Calculated properties

crystal, space group, case, method, remark, result, observed
Mg3PSb, Pmm2, -, PET-OMAD-S (machine-learned potential), without LO-TO splitting, highest-frequency Γ mode without LO–TO splitting 321 cm⁻¹, -
trigonal elemental selenium, -, under biaxial strain of +2% in the (0001) plane, rVV10, -, mh* (harmonic average over directions) 0.335 m_e; energy relative to the unstrained structure 1.933 meV/atom; mean in-plane stress σ∥ (positive = tensile) 0.555 GPa, "unstrained Se (trigonal, P3121): hole mass 1.4 m_e (density-of-states)"
Cs2RuCl6, Fm-3m, -, DFT (PBEsol), -, highest spin magnetic moment among all atomic sites 1.373 μ_B, -
Zn₄S₃Se, Pm, under uniaxial strain of -0.75% in the [001] direction, r2SCAN meta-GGA, -, a-axis length 6.334 Å; unit-cell parameter b 3.862 Å; unit-cell parameter c 6.624 Å; crystallographic density Dx 4.474 g/cm^3; mean nearest-neighbour distance 2.343 Å; d_min(S–first shell) 2.317 Å, -
PtIrCu₂, R3m, -, SevenNet-l3i5 (machine-learned potential), -, lowest zone-center optical phonon frequency (negative if imaginary) 59.73 cm⁻¹, -
NaBiS₂ (sodium bismuth disulfide), Cccm, -, r²SCAN+D3(BJ), -, mean atomic volume 23.1 Å^3/atom, -
NbW₃S₇Se, Pm, under uniaxial strain of +0.75% in the [010] direction, PBE+D3(BJ), -, calculated E_gap 0.00 eV, -
Mn5Sn3, P63/mcm, -, WC, -, mean density of states in a window of roughly ±0.4 eV centred on EF 0.661 states/eV per atom; spin polarisation of the electronic states near the Fermi level -41.29 %; highest spin magnetic moment among all atomic sites 3.415 μ_B, -
ScInN2, P-3m1, -, PBE0, -, calculated E_gap 2.48 eV, -
Fe₂Co₃Ni₃, P4mm, under uniaxial strain of -1.5% in the [110] direction, DFT (PBEsol), -, magnetic moment 1.45 μB per atom, -
Ge₂TeSe, Pmc2₁, under uniaxial strain of -3.6% in the [100] direction, vdW-DF-C09, -, calculated E_gap 0.39 eV, -
PtPdS₄, -, "ultrathin sheet, under an in-plane biaxial strain of +3%", PBE0@PBE, -, electron affinity χ 4.87 eV, -